zinc-blende GaAs (F-43m), S migration by the interstitial mechanism, path: the lowest for long-range travel, charge 0; GGA-PBEsol (remark: the same calculation in r2SCAN missed its lab check); lowest principal value of the saddle's elastic dipole less the ground state's orientation average (positive if it expands the crystal) -4.5 eV; middle principal value of the saddle's elastic dipole less the ground state's orientation average (positive if it expands the crystal) 3.9 eV; highest principal value of the saddle's elastic dipole less the ground state's orientation average (positive if it expands the crystal) 5.3 eV
orthorhombic disilicon dinitride oxide (Cmc2₁), interstitial vanadium diffusion, path: the lowest for long-range travel along one line, charge +2; GGA-PBEsol (remark: a rival form or path lies close; the supercell may bias an open shell's anisotropy; not checked against measurements); lowest principal value of the saddle's elastic dipole less the ground state's orientation average (positive if it expands the crystal) 2.1 eV; middle principal value of the saddle's elastic dipole less the ground state's orientation average (positive if it expands the crystal) 4.2 eV; highest principal value of the saddle's elastic dipole less the ground state's orientation average (positive if it expands the crystal) 10.8 eV
cubic calcium fluoride, Crᵢ migration, path: the lowest for long-range travel, charge +1; HSE (remark: depends on the cell's size; the supercell may bias an open shell's anisotropy; not checked against measurements); lowest principal value of the saddle's elastic dipole less the ground state's orientation average (positive if it expands the crystal) 0.0 eV; middle principal value of the saddle's elastic dipole less the ground state's orientation average (positive if it expands the crystal) 8.5 eV; highest principal value of the saddle's elastic dipole less the ground state's orientation average (positive if it expands the crystal) 14.6 eV